| Compound | Method | Result |
|---|---|---|
| oxygen on a monolayer of V on Ru on V(110) at -4.9% strain | PET-MAD (a learned potential) | adsorption energy E_ads of O at 1/4 monolayer -6.14 eV; energy of adsorption of additional oxygen from 1/4 up to 1/2 monolayer coverage -5.00 eV; E_ads(O) from 1/2 to 1 ML -4.22 eV; wavenumber of the perpendicular mode of adsorbed O at 1/4 ML 465 cm⁻¹ |
| O* on Re(0001) | HSE06 (VASP, free layers: 2, k points: 12, layers: 4) | adsorption energy E_ads of O at 1/4 monolayer -3.64 eV; energy of adsorption of additional oxygen from 1/4 up to 1/2 monolayer coverage -3.42 eV; E_ads(O) from 1/2 to 1 ML -2.93 eV; adsorbate-induced work function change at 1/4 ML 0.077 eV |